First-principles data

Si0.5Ge0.5(100), with OH on each dimer's Si and H on its Ge, on alternate sides of the row, reaction O-H* + WF6 → O-WF5* + HF (first ligand exchange), 1.22 nm² cell; r2SCAN+rVV10 (remark: one random arrangement of the alloy); d(H–F) at the TS (bond formed) 1.08 Å; d(W–O) at the TS (bond formed) 2.00 Å; R(O-H) in the transition-state geometry, bond broken 1.28 Å; R(W-F) in the transition-state geometry, bond broken 2.18 Å; lower bound on ν‡ (imaginary mode, absolute value) 397 cm^-1
low-cristobalite SiO2(101) (single-silanol coverage: 4.9 nm⁻²), band of the Si-O stretch of OH bonded to Si (mixed with the motion of the slab's own bonds; the lower in wavenumber of 2 such; one mode per cell) at the reacting site after the step O-Hf(C5H5)(NMe2)2* → O-HfH(C5H5)(NMe2)* + MeN=CH2 (earlier: HfCp(NMe2)3 binds at O-H and loses NMe2 as HNMe2), slab model with a cell area of 1.6 nm²; GGA-PBEsol (remark: the product may have lower forms); average interatomic distance in the bonds that stretch 1.636 Å
sapphire (Al2O3), complex of substitutional silicon on the aluminum site and substitutional yttrium on the aluminum site (Si_Al–Y_Al), charge 0, spin 1/2, about C3 symmetry, nucleus: Si with 3 O at 1.71 Å, part of the defect and with the most spin; r2SCAN on HSE06 geometries (remark: this charge is never the stable one; the isotropic part lacks core polarization); isotropic part of the ²⁹Si hyperfine tensor -1851 MHz; anisotropic ²⁹Si hyperfine constant b (A∥ = a + 2b) -50.2 MHz
amorphous In-Zn oxide (In:Zn = 1:2), O atom (neighbours In at 2.04 Å (which has 5 O), Zn at 2.06 Å (5 O), Zn at 2.12 Å (4 O), In at 2.13 Å (5 O)), defect-free, quenched sample 2, 1 eV broadening, energy scale calibrated to ZnO's measured peak; LAK with a full core hole on r2SCAN geometries (remark: not checked against measurements; a learned potential made the glass); O K-edge absorption cross section at the 1st of 5 peaks 0.87 Mb; σ_peak (O K-edge, 2nd of 5 peaks) 0.95 Mb; photoabsorption cross-section σ at the 3rd of 5 O K-edge peaks 0.83 Mb; peak absorption cross section σ_peak at the oxygen K edge (4th peak out of 5) 0.44 Mb; peak absorption cross section σ_peak at the oxygen K edge (5th peak out of 5) 0.39 Mb
amorphous InZnO_x (In/Zn = 1/3), 81 O atoms, defect-free, melt-quenched sample 7; r2SCAN with semicore states (remark: such values missed their lab check; a learned potential made the glass); mean abs(C_Q) of O-17 over all sites 2.55 MHz; average absolute ¹⁷O NQCC (C_Q) across the 7 sites bonded to 3 metal cations 3.80 MHz; average absolute ¹⁷O NQCC (C_Q) across the 72 sites bonded to 4 metal cations 2.45 MHz
SiH3 adsorbed on Rh(211) precovered with hexafluoroacetylacetonate at 1.7 per nm², 1.78 nm² cell, hfac: hexafluoroacetylacetonate; RPBE//rev-vdW-DF2 (remark: the same calculation in rev-vdW-DF2 missed its lab check on clean surfaces; an adsorbed state may be short-lived; the layer has a lower arrangement that the search missed; the search may have missed a lower arrangement of the layer); energy of formation from SiH4(g) and H2(g) -1.75 eV
rutile SnO2, substitutional manganese on the tin site (Mn_Sn), charge +1, spin 2, about C2v symmetry, nucleus: Sn with 6 O at 2.02 to 2.25 Å, 3.94 Å from the atom with the most spin, mean of 2 alike; DD-PBE0 on HSE06 geometries (remark: the isotropic part lacks core polarization); Fermi contact term of the ¹¹⁹Sn hyperfine interaction 21.0 MHz; axial component b of the tin-119 hyperfine tensor (A∥ = A_iso + 2b) 0.96 MHz
cleavage of CCCC(C)O* into CCCCC* and O* on Al/Cu-terminated η2-CuAl(001) (setting with b shortest and a longest); r2SCAN+rVV10//rev-vdW-DF2 (remark: the same calculation in rev-vdW-DF2 missed its lab check; the surface itself rearranges); forward activation barrier from the adsorbed reactant 1.20 eV
hexagonal La2O3 (P-3m1), C on O's site, net spin 1 μB at charge +5 and 0 μB at charge +4, in a metastable form at charge +4; r²SCAN (remark: one charge is never the lowest (negative U); an unsure charge correction; such barriers missed their lab check, and real ones can be far lower); classical electron-capture energy barrier from the crossing of the configuration-coordinate curves, initial charge +5 0.42 eV; Marcus barrier height for electron trapping at the defect with charge +5 0.18 eV
monoclinic HfO2, complex of substitutional aluminum on the hafnium site and substitutional tin on the hafnium site (Al_Hf–Sn_Hf), charge 0, spin 1/2, about C1 symmetry, nucleus: O with 3 Hf at 2.03 to 2.16 Å, 2.92 Å from the atom with the most spin; PBEsol on HSE06 geometries (remark: a lower, rearranged state exists); isotropic part of the ¹⁷O hyperfine tensor -3.01 MHz; ¹⁷O anisotropic hfi parameter (A∥ − a)/2 -7.00 MHz; ¹⁷O quadrupolar coupling constant CQ -0.98 MHz; Voronoi spin population of the atom 0.044 electrons
an adlayer of CO on Al/Cu-terminated θ-CuAl2(101), 1.41 nm² cell; rev-vdW-DF2 (remark: at best metastable in rev-vdW-DF2; a forced packing, past saturation); WF at 15.6 per nm² 4.88 eV; q_Bader per adsorbate (average, 15.6 nm⁻²) -0.99 e
monoclinic ZrO2 (P21/c), substitutional tantalum on the zirconium site (Ta_Zr), charge 0, spin 1/2, about C1 symmetry, nucleus: Ta with 7 O at 2.01 to 2.23 Å, part of the defect and with the most spin; DD-PBE0 on HSE06 geometries (remark: transition-metal guests' couplings missed their lab check; the orbital term is left out, and may be large; the isotropic part lacks core polarization); ¹⁸¹Ta anisotropic hyperfine parameter b (A∥ = a + 2b) 77.3 MHz
Si dangling bond (backed by three Si) with P in place of the Si near the interface of SiO2 on Si0.75Ge0.25(001) strained to Si, Si0.75Ge0.25 side of interface 2, d = 0.8 Å; HISS (remark: one site in one model; not checked against measurements); passivation reaction energy (negative if exothermic) exchanging atoms with black P and Si (Fermi level at mid-gap of Si0.75Ge0.25) -1.30 eV
clean TiN(100), ordered monolayer of the carboxylic acid C19H38O2 (R-COOH → RCOO* + ½ H2, R = octadecyl), 3.74 molecules/nm², 1 per cell; optB88-vdW on rev-vdW-DF2 geometries (remark: this kind of calculation missed its lab check; such changes were mostly too negative; noisy by about 0.05 eV); work-function modification Δϕ due to the coating 0.18 eV
bare amorphous InGaZnO4, one impact of a neutral 35 eV Ar atom, incident along the normal, on a line that passes 0.86 Å from O 2.0 Å below the top and 1.02 Å from Zn 2.0 Å below the top, slab at 0 K, at the moment of the greatest force on the projectile; RPBE on r2SCAN geometries (remark: not checked against measurements; one trajectory, not a mean; a learned potential made the glass); E_pot − E_pot(slab at rest, projectile at ∞) 19.78 eV
(CH3)2NNH2* → N(CH3)2* + NH2* on PF3-precovered Mo(110) (3.6 PF3/nm²), periodic surface cell of 1.12 square nanometres; RPBE//rev-vdW-DF2 (remark: any barrier to entering the layer is left out); apparent activation energy relative to the gas-phase reactant -0.23 eV
amorphous indium gallium zinc oxide with an atomic ratio of In:Ga:Zn = 2:1:2, O atom (bonded to 2 In and 1 Zn; 1.86 Å from the defect) at interstitial H (charge +1; as a hydroxyl; nearest metals In at 2.5 Å, In at 2.5 Å, In at 2.7 Å, Zn at 3.0 Å and In at 3.3 Å); r²SCAN (remark: such values missed their lab check; a learned potential made the glass); ¹⁷O C_Q 4.11 MHz; electric-field-gradient (EFG) asymmetry η 0.34
RuAl(110) with 6.0 Cl per nm² on its terrace, etch step *RuCl3 + *Cl → RuCl4(g) (the Ru is an adatom, and takes Cl from the terrace), in-plane supercell area: 1.00 nm2; r2SCAN+rVV10 (remark: not checked against measurements; a structure isn't fully relaxed; its electronic state is in doubt; r2SCAN+rVV10's magnetism here may be an artefact; the open-shell product is less sure); reaction energy to the separated products 5.18 eV; E_des of the gaseous product 5.35 eV
InP (F-43m), Si on P's site at the perfect screw dislocation, Burgers vector 1/2⟨110⟩, line along ⟨110⟩, core structure: glide set, reconstructed with a double period, one defect per 16.7 Å of line; r²SCAN; shortest bond length of Si at the dislocation core in the +1 charge state 2.30 Å; Löwdin atomic charge of Si at the dislocation core (defect charge state +1) -0.10 e; distance from the dislocation core center to the most stable site, q = +1 0.5 Å; excess Voronoi cell volume in the defect-free core at its preferred segregation site (charge state +1) -3.9 %
HNMe2 adsorbed on bare anatase TiO2(001), coverage 0.78 × 10¹⁴ cm⁻², molecular state; r2SCAN+rVV10 (remark: the real surface's reconstruction is left out; the surface is metastable, as it has a lower form; a bond of the surface opens); adsorption energy (negative if bound) -2.07 eV
an intermediate of the gas-phase protolysis Pt(CH3)2CpI + HI → Pt(CH3)CpI2 + CH4, singlet, whose only reacting bonds are the old Pt-C and the new H-C; PBE0-D3(BJ)//ωB97X-D3(BJ) (remark: not checked against measurements); ΔH(298 K) relative to separated reactants 93.8 kJ mol⁻¹
gas-phase reaction between MoOCl3 and HI yielding the addition product Mo(OH)Cl3I; ωB97M-V//ωB97X-D3(BJ); transmission coefficient κ (Eckart tunneling, highest TS, 100 °C) 4.2; transmission coefficient κ (Eckart tunneling, highest TS, 200 °C) 2.3; transmission coefficient κ (Eckart tunneling, highest TS, 300 °C) 1.8; transmission coefficient κ (Eckart tunneling, highest TS, 400 °C) 1.5
bare Cu(111), band of the in-plane vibration of H bonded to three Cu (the higher in wavenumber of 2 such; one mode per cell) at the reacting site after the step aniline → NHPh* + H* (aniline dissociates at a bond to H), 0.9 nm² cell; r2SCAN+rVV10 (remark: not checked against measurements; the product may have lower forms); infrared band strength per cell for out-of-plane polarisation 0.1 km/mol
H interstitial defect near the HfO2–GaN(0001) interface, interface 2: HfO2 on the (000-1) N-terminated face of GaN, site 5.1 Å into the GaN, bonded to 1 N at q = +1, to 3 Ga at q = -1; r²SCAN (remark: one site in one model; one charge is only metastable; the same calculation in HSE06 missed its lab check); Et − Ev (+1/0), GaN 3.55 eV; Et − Ev (+1/-1), GaN 2.42 eV